Simulation summary

r²SCAN gives W substituting for Cu at the Σ5 (310)[001] symmetric tilt grain boundary in θ-CuAl2 (solute coverage of 1.1 nm⁻²) (remark: may include another fault beside the boundary) a minimum W-Al internuclear distance of 2.51 Å, a minimum W-Cu internuclear distance of 2.77 Å and an expansion normal to the boundary relative to the clean boundary of -0.02 Å.